Calculated properties

W4Mn3 (R-3m) by SevenNet-0 (machine-learned potential) (remark: without LO-TO splitting) → highest phonon wavenumber at q = 0 (without LO–TO splitting) 197 cm⁻¹
Rb3NiH6 (Fm-3m) by AM05 (remark: without LO-TO splitting) → highest phonon wavenumber at q = 0 (without LO–TO splitting) 1594 cm⁻¹
Ti4RuZn (P4/mmm) by MACE-MPA-0 (machine-learned potential) (remark: without LO-TO splitting) → highest phonon wavenumber at q = 0 (without LO–TO splitting) 285 cm⁻¹
WCo2Cu (I4/mmm) by MACE-MPA-0 (machine-learned potential) (remark: without LO-TO splitting) → highest phonon wavenumber at q = 0 (without LO–TO splitting) 242 cm⁻¹
ZrPo (P63/mmc), +1.5% uniaxial strain along [1-100], other dimensions held by PET-MAD-S 1.6 (machine-learned potential) (remark: without LO-TO splitting) → highest phonon wavenumber at q = 0 (without LO–TO splitting) 161 cm⁻¹
AuGeSb (F-43m) by optB88-vdW (remark: without LO-TO splitting) → highest phonon wavenumber at q = 0 (without LO–TO splitting) 112 cm⁻¹
Ba2PtO2F2 (I4/mmm) by SevenNet-l3i5 (machine-learned potential) (remark: without LO-TO splitting) → highest phonon wavenumber at q = 0 (without LO–TO splitting) 377 cm⁻¹
Fe4Pt3Ag2 (C2/m) by EAM (force field) (remark: without LO-TO splitting) → highest phonon wavenumber at q = 0 (without LO–TO splitting) 239 cm⁻¹